Calculated properties

SrScO(AsO₄) (C2/c, No. 15) by DFT (r2SCAN) → volume 14 Å³/atom
BaRhP (P2₁3, No. 198) by DFT (r2SCAN) → reflectivity for light of wavelength 450 nm 44 %, reflectivity for light of wavelength 550 nm 48 %, reflectivity for light of wavelength 633 nm 47 %, reflectivity for light of wavelength 650 nm 44 %